Simulation summary

We ran r²SCAN on NbPt (space group Pnma) (on the lattice of NbCo) and found that its Debye temperature derived from elastic moduli is 378.3 K.